Simulation summary

formula & symmetry & system & theory & remark & surface formation energy [J m⁻²] \\
\hline
tetragonal MoFePt$_{2}$(110) surface & #123 & 5.7 Å thick layer & GGA-PBEsol & - & 2.80 \\
Y2Ni2BiSb & R3m & (11-20) surface, 4.5 Å film & BLYP & doubtful: it includes the strain energy of another functional's geometry & 0.89 \\
orthorhombic CoNiSi$_{2}$(110) surface & #25 & 8.6 Å thick layer & LDA & doubtful: it includes the strain energy of another functional's geometry & 1.74 \\
B20 osmium monosilicide(001) surface & - & 7.2 Å thick layer & PET-MAD-S 1.6 (machine-learned potential) & - & 2.99 \\